Calculated properties

At the RPBE level, ZrO$_{2}$ (space group No. 137) shows a computed direct band gap of 4.246 eV. Experiment gives ZrO2 (tetragonal, P42/nmc) a smallest direct gap of 5.87 eV (film, nanostructure, 5 nm layers in Al2O3 nanolaminate, Al2O3 absorption subtracted, optical transmission and reflection).

At the DFT-PBEsol level, CaLaPd$_{4}$Ge$_{4}$ (space group No. 12) (+3% strain applied along the [010] axis) shows a volume per atom of 19.0 Å3/atom.

According to DFT-PBE, Al$_{5}$P$_{2}$As$_{2}$Sb (space group No. 119) (at the lattice parameters of Ga$_{5}$P$_{2}$As$_{2}$Sb) has an effective mass of electrons of 0.38 m₀.

At the DFT-PBEsol level, La$_{2}$Ge (space group No. 194) shows a formation energy from the elements of -0.58 eV per atom.